Computed values

formula  space group  system  theory  remark  result  measured
AlSb2Tl  P-4m2  -  PBE0  doubtful: the run may have ended in a false, metastable or unconverged electronic or spin state  computed energy band gap 0.00 eV  -
ordered W0.25Mo0.75S2  P-6m2  -  GLLB-SC  -  electron band mass 0.60 m_e  -
zinc-blende GaP  F-43m  -1% uniaxial strain along [110]  DFT (PBEsol)  -  computed energy band gap 1.37 eV  GaP (F-43m): band gap 2.24 eV (p-type)
ReSe8TaW2  Pmm2  -  DFT (LDA)  -  magnetization M 0.00 μ_B/atom  -
MgSc2Si2O8  P-3c1  -  MACE-MPA-0 (machine-learned potential)  -  elastic stiffness constant C44 24.11 GPa; Poisson's ratio (Voigt–Reuss–Hill average) 0.368; polycrystalline P-wave velocity 6.817 km s⁻¹; aggregate shear-wave velocity V_S 3.117 km s⁻¹; θ_D from the mean sound velocity 440.6 K  -
AlN2P  R3m  -  TPSS  doubtful  electron band mass 0.50 m_e  -
CdS4Se2Zn5  P3m1  -  DFT (PBE)  -  hole effective mass m_h* harmonically averaged over directions 0.342 m_e; Hill shear modulus 27.22 GPa; polycrystalline Young's modulus (Hill) 71.27 GPa; elastic stiffness constant C11 99.84 GPa; elastic stiffness constant C12 46.36 GPa  -
ordered AgAl0.5Ga0.5S2  I-4  -  DFT (r2SCAN)  -  elastic stiffness constant C13 60.44 GPa; elastic stiffness constant C33 80.94 GPa; elastic stiffness constant C44 24.16 GPa  -